PBEsol gives ScZnAlO4 (space group R3m, rhombohedral) (biaxially strained by +2% in the (0001) plane) a computed E_g^dir of 3.181 eV.
rigid-ion Morse (force field) gives ZnGeO3 ilmenite an atomic volume of 9.7 A^3/atom.
PET-MAD-S 1.6 (machine-learned potential) gives HfSi3C2Ge2 (space group Cmm2) a wavenumber of the lowest-lying optical phonon at the Brillouin zone centre (negative if imaginary) of 73.11 cm⁻¹.
PBEsol gives TaN (space group P63mc) (at 8 GPa) a near-Fermi-level density of states (DOS, window half-width ≈ 0.2 eV) of 0.208 states/eV per atom.
PBEsol gives kieserite (MgH2SO5) a wavenumber of the lowest-lying optical phonon at the Brillouin zone centre (negative if imaginary) of 73.53 cm⁻¹.
In the lab, unstrained InPS4 (I-4) shows a refractive index of 2.4159 (at 643.8 nm, along c). PBE gives InPS4 (space group I-4) (+1% biaxial strain in the (001) plane) a wavenumber of the lowest-lying optical phonon at the Brillouin zone centre (negative if imaginary) of 75.90 cm⁻¹, an ε_∞ (isotropic average) of 5.310, a n_avg (long-wavelength limit, mean over directions) of 2.304 and a birefringence (n_e − n_o) of 0.071.
PBEsol predicts that tetragonal perovskite PbVO3 (antiferromagnetic order between adjacent (001) planes) has a largest on-site spin moment of 0.659 Bohr magnetons and a ΔE with respect to the FM-initialized state of 19.31 meV per V atom.
HSE03 predicts that TiGeO4 (space group Pnc2, orthorhombic) has a computed E_gap of 3.89 eV.
HSEsol gives a sheet of BN a computed E_g^dir of 6.065 eV.
Measurements on unstrained NaFeAs (anti-PbFCl structure, P4/nmm) find a = 3.949, c = 7.04 Å (Na-deficient). PBE predicts that NaFeAs (space group P4/nmm, tetragonal) (uniaxially strained by -2% along [001]) (remark: doubtful) has a length of lattice vector a of 3.942 Å, a cell parameter along the c axis of 6.755 Å, a crystallographic density D_x of 4.864 g/cm³, a nearest-neighbor distance averaged over all atoms of 2.559 Å, a minimum distance from Na to its nearest neighbors of 2.992 Å and a largest Na–ligand distance in the first coordination shell of 3.137 Å.
GLLB-SC gives RbNaPb2Cl6 (space group P4/mmm, tetragonal) (under 1.5 GPa) a computed E_g^dir of 2.544 eV.
PBE gives ZrSn2GeO8 (space group Cmm2) a conduction-band effective mass of 0.28 m_0.